Simulation summary

Crystal; Space group; System; Functional; Remark; Result
Ag2HgSI2; Cmc21; -; PET-OMat-S (machine-learned potential); -; formation energy from the elements -0.31 eV/atom
Ba2CuO4(001) surface; I4/mmm; thickness t = 19.1 Å; r2SCAN+D3(BJ)-ATM; -; E_vac − EF 3.23 eV
CaRh6Ge3Sb; P-6m2; point defect V_Rh^0 (11-fold site), 33-atom host supercell; PBEsol; -; electronic DOS in a window of about ±0.4 eV centered on the Fermi energy 0.409 states/eV per atom
HfTa2Nb2; R-3m; point defect Ta_Hf^0, 35-atom cell, chemical potentials of the pure elements; HSE06; doubtful: it includes the strain energy of another functional's geometry; energy of formation -0.32 eV
CaZnIn; P-62m; -; r²SCAN; -; mean atomic volume 23.9 Å^3/atom
YPdAu4; R3m; point defect Cd_Au (6-fold site), 6.25% Cd substitution; r²SCAN; -; "lattice parameter a 5.479 Å; cell length c 13.26 Å; avg. dopant–NN distance (6 neighbors) 2.717 Å; relative change in volume per atom 0.557 %"
InGa2P3; C2; point defect In_i^0, 36-atom cell, chemical potentials of the pure elements; PET-OMat-S (machine-learned potential); -; energy of formation 3.15 eV
Ta6W5Mo; Immm; (010) surface, 6.8 Å film; HSE06; -; E_vac − EF 4.96 eV
Pd2Te3; -; film, in (10-10) orientation,, slab thickness of about 11 Å; optPBE-vdW; -; E_vac − EF 4.89 eV
NaCN4H3O; Pmma; 2D sheet, 2 layers thick; r²SCAN; doubtful; hole effective mass mh* harmonically averaged over directions 2.229 m0
CdSnO2; P1; point defect V_O^0 (next to 3 Cd and 1 Sn), 24-atom cell, chemical potentials of the pure elements; GAM; doubtful: it includes the strain energy of another functional's geometry; energy of formation 2.91 eV
barium indate (Ba2In2O5); C2/m; -; HISS; -; effective mass of electrons 0.35 m0
TeSe(100) surface; P212121; thickness t = 9.5 Å; r²SCAN; doubtful: it includes the strain energy of another functional's geometry; E_surf 0.10 J/m2
TiTaMo3(010) surface; Fmm2; thickness t = 6.8 Å; EAM (force field); -; E_surf 1.99 J/m2
Ta2ZnBrCl5; Cm; -; LDA; doubtful: the average over energy may be far from the value at the Fermi level itself, and can even change the other way; electronic DOS in a window of about ±0.4 eV centered on the Fermi energy 0.253 states/eV per atom
Ti2Fe3As2; R3m; Y substituting for Ti (13-fold site), 25% Y; PBEsol+SOC; doubtful: the moment doesn't fit the electron count, so bands are partly filled on this k-mesh; "net spin magnetization integrated over the cell 3.858 μB; max. atomic spin moment ms 2.049 μB; largest absolute orbital contribution to an atom's magnetic moment 0.061 μB"